Computed values

[HSE06 ΔSCF on r2SCAN+rVV10 geometries] clean m-HfO2(001), O atom (in C5HF6O2; bonded to C, and to 2 Hf of the surface) of reacted hexafluoroacetylacetone (enol) (split into C5HF6O2 (on Hf and O) and H (on O)), 0.95 nm⁻² coverage (remark: its lab check passed, but had no case like this; the surface is metastable, as it has a lower form; other products may be lower): O 1s binding energy (referenced to the vacuum level of the adsorbate-free surface, calibrated to one measured line) = 537.28 eV, oxygen 1s core-electron binding energy shift (ΔCEBE) from the same level in the substrate = 1.23 eV